First-principles data

Task: estimate the r²SCAN result for FeMnZr [Amm2].
Answer: bulk elastic modulus 107 GPa

Task: estimate the r2SCAN+rVV10 result for InSbTe2 [R-3m].
Answer: bulk elastic modulus 40 GPa

Q: What does GGA-PBEsol give for Fe3VZr2 [P6_3/mmc]?
A: The bulk elastic modulus is 178 GPa.

Q: What does r²SCAN give for Cu3GaSe3 [Cm]?
A: The bulk elastic modulus is 70 GPa.

Q: What does r²SCAN give for LiFe2Ge [Pmmn]?
A: The bulk elastic modulus is 92 GPa.

Q: What does r²SCAN give for La2Fe4AlSi3 [Amm2]?
A: The bulk elastic modulus is 90 GPa.

Q: What does r²SCAN give for Mn3Te4 [Cmmm]?
A: The bulk elastic modulus is 42 GPa.

Task: estimate the r2SCAN+rVV10 result for BiIn2Na [Cmcm].
Answer: bulk elastic modulus 28 GPa

Task: estimate the GGA-PBEsol result for Nb2NiPd9 [I4/mmm].
Answer: bulk elastic modulus 217 GPa

Q: What does r²SCAN give for NiPTm [P6_3/mmc]?
A: The bulk elastic modulus is 139 GPa.

Q: What does r2SCAN+rVV10 give for CdNa4O3 [I-4m2]?
A: The bulk elastic modulus is 59 GPa.

Task: estimate the r²SCAN result for Zr2FeSi2 [P4/mbm].
Answer: bulk elastic modulus 142 GPa